Relaxed structures from a DFT study of the reaction SiH2I2* → SiHI2* + H* on Si-terminated CoSi2(111) precovered with 3.4 acac per nm²

They can include metastable forms and reference structures, such as a clean host or a free molecule. Learned potentials proposed many of the starting structures, and made any amorphous part.

A slab (C25Co48H35O10Si96), relaxed in rev-vdW-DF2 with the first 72 atoms held:
214
Lattice="13.1029 0 0 -6.5515 11.3475 0 0 0 32.5" pbc="T T F"
Si 4.368 0 6
Si 10.919 0 6
Si 1.092 1.891 6
Si 7.643 1.891 6
Si -2.184 3.783 6
Si 4.368 3.783 6
Si 1.092 5.674 6
Si 7.643 5.674 6
Si -2.184 7.565 6
Si 4.368 7.565 6
Si -5.46 9.456 6
Si 1.092 9.456 6
Co 2.184 0 6.772
Co 8.735 0 6.772
Co -1.092 1.891 6.772
Co 5.46 1.891 6.772
Co 2.184 3.783 6.772
Co 8.735 3.783 6.772
Co -1.092 5.674 6.772
Co 5.459 5.674 6.772
Co -4.368 7.565 6.772
Co 2.184 7.565 6.772
Co -1.092 9.456 6.772
Co 5.459 9.456 6.772
Si 0 0 7.544
Si 6.551 0 7.544
Si 3.276 1.891 7.544
Si 9.827 1.891 7.544
Si 0 3.783 7.544
Si 6.551 3.783 7.544
Si -3.276 5.674 7.544
Si 3.276 5.674 7.544
Si 0 7.565 7.544
Si 6.551 7.565 7.544
Si -3.276 9.456 7.544
Si 3.276 9.456 7.544
Si 2.184 0 9.088
Si 8.735 0 9.088
Si -1.092 1.891 9.088
Si 5.46 1.891 9.088
Si 2.184 3.783 9.088
Si 8.735 3.783 9.088
Si -1.092 5.674 9.088
Si 5.459 5.674 9.088
Si -4.368 7.565 9.088
Si 2.184 7.565 9.088
Si -1.092 9.456 9.088
Si 5.459 9.456 9.088
Co 0 0 9.861
Co 6.551 0 9.861
Co 3.276 1.891 9.861
Co 9.827 1.891 9.861
Co 0 3.783 9.861
Co 6.551 3.783 9.861
Co -3.276 5.674 9.861
Co 3.276 5.674 9.861
Co 0 7.565 9.861
Co 6.551 7.565 9.861
Co -3.276 9.456 9.861
Co 3.276 9.456 9.861
Si 4.368 0 10.633
Si 10.919 0 10.633
Si 1.092 1.891 10.633
Si 7.643 1.891 10.633
Si -2.184 3.783 10.633
Si 4.368 3.783 10.633
Si 1.092 5.674 10.633
Si 7.643 5.674 10.633
Si -2.184 7.565 10.633
Si 4.368 7.565 10.633
Si -5.46 9.456 10.633
Si 1.092 9.456 10.633
Si 3.289 1.883 12.173
Si 9.826 1.888 12.181
Si 0.014 3.792 12.172
Si 6.553 3.775 12.182
Si 3.276 5.667 12.177
Si 9.811 5.675 12.174
Si -0.01 7.566 12.189
Si 6.524 7.554 12.182
Si -3.289 9.461 12.183
Si 3.268 9.461 12.179
Si -6.541 11.338 12.184
Si 0.005 11.336 12.181
Co 10.93 0.007 12.916
Co 1.101 1.893 12.948
Co 7.65 1.878 12.933
Co -2.178 3.786 12.922
Co -2.213 7.578 12.936
Co 4.327 7.571 12.949
Co 7.633 9.434 12.947
Co 4.373 3.772 12.959
Co 1.103 5.695 12.973
Co 7.633 5.675 12.965
Co 1.098 9.44 12.957
Co -2.181 11.342 12.955
Si 2.195 3.789 13.637
Si -1.1 5.684 13.634
Si -1.078 1.905 13.687
Si 5.476 1.882 13.695
Si 8.729 3.777 13.672
Si 5.438 5.686 13.679
Si 8.724 7.556 13.72
Si -1.084 9.453 13.682
Si 5.446 9.451 13.7
Si -4.368 11.335 13.671
Si 2.19 11.341 13.711
Si 2.171 7.57 13.796
Si 10.946 0.03 15.19
Si 10.897 3.758 15.227
Si -2.224 7.544 15.236
Si 4.412 0.001 15.297
Si 7.665 1.836 15.276
Si 1.117 1.857 15.271
Si 4.422 3.759 15.299
Si 1.138 5.685 15.303
Si 7.624 5.656 15.292
Si 4.288 7.586 15.271
Si 7.603 9.405 15.259
Si 1.13 9.483 15.284
Co 2.223 3.752 15.88
Co -1.095 5.639 15.892
Co 5.436 5.69 15.945
Co -4.371 11.272 15.942
Co -1.057 1.904 16
Co 5.51 1.882 15.984
Co 8.719 3.752 15.95
Co 8.737 7.528 16.037
Co -1.07 9.444 15.96
Co 5.409 9.445 16.013
Co 2.24 11.317 16.024
Co 2.149 7.573 16.151
Si -0.098 7.521 16.54
Si 9.869 1.904 16.624
Si -0.008 3.796 16.646
Si -3.219 9.46 16.635
Si 6.551 11.339 16.603
Si 3.253 1.817 16.677
Si 9.86 5.601 16.68
Si 6.423 7.558 16.677
Si 6.589 3.856 16.794
Si 3.289 5.62 16.75
Si 0.032 11.319 16.831
Si 3.559 9.911 17.193
H 4.539 3.393 17.996
O 7.584 7.305 18.013
O 2.637 8.562 18.011
O 0.731 4.246 18.185
O -3.239 5.663 18.414
O 2.937 1.685 18.456
O 3.194 5.682 18.499
O 6.709 4.137 18.63
O -0.214 11.068 18.582
O 4.193 10.581 18.74
H 8.852 0.698 18.831
H 7.724 2.015 18.798
H 6.986 9.781 18.924
C 4.736 3.016 18.999
H 0.956 6.866 19.004
C 7.958 7.891 19.137
H 0.09 8.386 19.344
C 2.197 8.592 19.265
C 8.056 1.176 19.427
H 0.279 1.809 19.387
C 3.798 2.071 19.38
C 0.929 3.834 19.408
C 5.929 3.542 19.499
C -3.122 6.435 19.465
C 6.959 0.191 19.646
C 0.993 7.793 19.592
H -1.006 2.971 19.729
C 2.954 5.307 19.73
H -1.08 5.918 19.742
C 7.089 8.973 19.673
C -3.991 7.475 19.801
H 6.068 8.588 19.846
C 0.054 2.745 19.933
C 3.825 10.303 19.959
C 1.951 4.427 20.161
C 2.831 9.365 20.237
H 8.471 1.557 20.368
H 4.891 5.972 20.351
C -1.978 6.078 20.36
H 3.805 0.303 20.544
H 7.495 9.38 20.608
O -1.65 9.53 20.641
C 3.629 1.383 20.688
C 3.86 5.956 20.736
H 0.953 7.565 20.667
H -3.717 8.045 20.689
H 10.788 0.836 20.873
C 6.408 3.516 20.917
H -2.187 5.123 20.873
H 3.566 7.009 20.885
H 5.581 11.039 20.934
C 0.113 11.116 20.933
H 2.585 1.5 21.018
H 0.203 2.584 21.009
H 7.413 3.955 20.974
C 4.486 11.12 21.021
H -1.788 6.862 21.103
H 1.988 4.159 21.218
H 6.437 2.485 21.299
H 2.467 9.283 21.26
C -0.842 10.132 21.37
H 4.303 1.768 21.461
H 5.73 4.086 21.569
H 7.284 0.215 21.713
H 3.824 5.448 21.709
H 4.176 10.81 22.027
C -0.834 9.801 22.863
H -0.41 8.793 23
H -1.87 9.766 23.23
H -0.251 10.508 23.469
